DFT results

We ran r2SCAN+rVV10 on a substrate-free Hf0.5Zr0.5O2 film 8 cation layers thick, cut parallel to the (110) plane of the monoclinic P21/c crystal (Hf and Zr on alternating planes, each surface covered with 5 H2O per 38 Å² cell) (remark: not checked against measurements; some molecules are loosely bound and turn easily; sensitive to the arrangement of H) and found that its cation interlayer distance d_7,8, counted from the higher-vacuum-level face is 1.554 Å. When Ti on Ga's site in beta-Ga2O3 [C2/m] (charge +1, on the Ga site with 6 O at 1.94 to 2.08 Å, atom: Ga with 4 O at 1.82 to 1.87 Å, 3.3 Å from the defect) is calculated with PBEsol ΔSCF on r2SCAN geometries (remark: such values missed their lab check, which had only other elements), the Ga 2p core-level shift relative to the same site in the perfect crystal is 0.47 eV and the Ga 2p BE shift referenced to the mean over Ga sites in the pristine host is 0.54 eV. When interstitial H near the interface of monoclinic HfO2(001) on amorphous SiO2 (4.7 Å into the monoclinic HfO2 from interface 1, bonded to 1 O at charge +1, bonded to 3 Hf at charge -1) is calculated with TASK (remark: one site in one model; a metastable level in HSE06; the H stays a proton, with its electrons on the stack's own atoms; the same calculation in HSE06 missed its lab check), the (+1/0) charge transition level above the VBM of monoclinic HfO2 is 5.08 eV and the (0/-1) charge transition level above the VBM of monoclinic HfO2 is 2.03 eV. When gaseous TaBr (name: tantalum monobromide) is calculated with ωB97M-V//ωB97X-D3(BJ) (remark: a ground state's spin is unsure), the Ta 6s character of the orbital vacated on vertical ionization is 82 %, the Ta 5d character of the orbital vacated on vertical ionization is 11 % and the r_rms of the orbital vacated on vertical ionisation is 1.9 Å. We ran DFT-r2SCAN on interstitial Mg (Mg_i) diffusion in gallium nitride (path: the lowest for long-range travel, charge +2) (remark: not checked against measurements) and found that its E_m is 2.04 eV. We ran r2SCAN+rVV10 on a freestanding (100)-oriented rutile TiO2 (P42/mnm) film 6 cation layers thick ((2×2) surface cell, 2 extra O in peroxide form per face per 54 Å²) (remark: not checked against measurements; the k-mesh can miss a band edge) and found that its two-surface average ionization energy (IE) is 7.80 eV, its electron affinity χ (two-surface average) is 5.38 eV and its computed VBM–CBM gap (counting any surface states) is 2.42 eV. We ran DFT-r2SCAN on missing O atom near the interface of amorphous HfO2 with amorphous In3GaZn2O8 (1.4 Å into the amorphous HfO2 from interface 2, total charge 0, reaction: the O vacancy + H2 → 2 H on its cations) (remark: one path at one site in one model; the H2 is bound to the site; not checked against measurements) and found that its transition-state energy relative to the isolated neutral site and gas-phase H2 is 1.05 eV and its energy of the final state with respect to the neutral site plus free H2 is -0.20 eV. We ran PBE0-D3(BJ)//ωB97X-D3(BJ) on dissociative ionization of gas-phase WH2F by electron impact to give WHF⁺ + H + 2e⁻ (remark: not checked against measurements) and found that its minimum energy thermochemically required for the reaction at 0 K is 11.29 eV. When PCl3 adsorbed on Si0.5Ge0.5(100)-p(2×2) (bare surface, buckled dimers) (1.22 nm² supercell) is calculated with HSE06-D3(BJ)//r2SCAN+rVV10 (remark: not checked against measurements; one random arrangement of the alloy), the ΔE_ads for the molecularly adsorbed state (negative = stable) is -1.28 eV. When gaseous Mo(allyl)⁻ (quintet, anion of: (allyl)molybdenum) is calculated with B2GP-PLYP-D3(BJ)//ωB97X-D3(BJ) (remark: a ground state's spin is unsure), the relative electronic energy of the septet state (quintet = 0) is 0.40 eV. When a Zn atom (bonded to 4 O; 3.99 Å from the defect) at an O vacancy holding one H (charge +1; as H on metal; the missing O was bonded to 3 In and 1 Zn; nearest metals Zn at 2.1 Å, In at 2.1 Å, In at 2.6 Å, In at 2.8 Å and Ga at 3.0 Å) in amorphous-phase InGaZnO4 is calculated with LAK on r2SCAN geometries (remark: such values missed their lab check; a learned potential made the glass; the structure isn't a minimum in HSE06; the sign means little, as η is near 1), the C_Q(⁶⁷Zn) is -26.0 MHz. We ran r2SCAN+rVV10 on the reaction Si-N + H2 → Si-H + H-N of one molecule with one Si-N bond in SiBCN (amorphous, 8 at% H, model formula Si28B24N54C8H10) (at one 1.74 Å bond picked as typical, with the attacked Si bonded to 4 N, and the leaving N to 1 B and 2 Si at angles of 116° and 121° to the bond, before the molecule comes) (remark: the glass is a bond-switching model) and found that its attacked-Si Bader charge is 3.10 e and its Bader effective charge of the departing N atom is -2.31 e. When an O atom (bonded to 2 In and 2 Ga at 1.90 to 2.27 Å) in amorphous In-Ga-Zn oxide (In:Ga:Zn = 4:1:1) (defect-free, quenched sample 4) is calculated with LAK on r2SCAN geometries (remark: such values missed their lab check; a learned potential made the glass), the ¹⁷O quadrupole coupling C_Q (eQV_zz/h) is 4.03 MHz. When a surface Si atom (bonded to H, 4 Ni and Si, and to Al of the adsorbate; 0.1 Å below the adsorbate-free surface's top heavy atom) beside intact adsorbed AlH3(NMe3) on bare, unpassivated NiSi(010) (space group No. 62, Pnma setting, b shortest) (adsorbate coverage of 0.89 per nm²) is calculated with r2SCAN on r2SCAN+rVV10 geometries (remark: the thin slab distorts; the surface is metastable, as it has a lower form; at best metastable, as a reacted form is lower), the Bader atomic charge q(Si) in the electronic ground state is 0.61 e and the QTAIM charge of Si in the presence of the core hole, including the hole's charge is -0.29 e. When the reaction [C5H7O2]* + RuO4 → [C5H7O2]O2RuO2* at a full inhibitor layer of acetylacetone (enol) (bound by Hacac + NH2* → C5H7O2* + NH3; 3.4 per nm²) on a-Si3N4 slab terminated by NH2 (4.3 nm⁻²) and NH (4.3 nm⁻²) (1.16 nm² supercell) is calculated with optB88-vdW//r2SCAN+rVV10 (remark: not checked against measurements; its edge-sharing tetrahedra may be unusually reactive; one patch of a glass that a learned potential made; the slab has a lower form), the ΔE‡ relative to the separated reactants is -0.36 eV, the reaction barrier from the adsorbed state is 0.20 eV and the reaction energy to the adsorbed products, relative to the separated reactants is -1.60 eV. We ran LAK with a full core hole on r2SCAN geometries on an O atom (neighbours Ga at 1.86 Å (which has 4 O), Ga at 1.88 Å (4 O), Zn at 1.95 Å (4 O); 2.39 Å from the defect) at an O vacancy (charge 0; the missing O was bonded to 2 In, 1 Ga and 1 Zn; nearest metals In at 1.8 Å, In at 1.9 Å, Ga at 2.2 Å, Zn at 2.5 Å and Ga at 3.6 Å) in non-crystalline In–Ga–Zn oxide with [In]:[Ga]:[Zn] = 1:3:2 (remark: such values missed their lab check; a learned potential made the glass) and found that its shift in the O K-edge absorption threshold with respect to the same atom without the defect is 0.32 eV and its shift of the intensity-weighted mean energy of the O K-edge absorption vs. the same atom with the defect absent is 0.03 eV.